According to r2SCAN+D3(BJ), N (space group Cmcm) (-1.5% uniaxial strain along [010]) (remark: doubtful: two programs disagree under rev-vdW-DF2) has a volume of 19 Å³ per atom.

At the TASK level, InAl4N2As3 (space group R3m) shows a D(E) averaged from about 0.2 eV below to about 0.2 eV above EF of 0.059 states/eV per atom.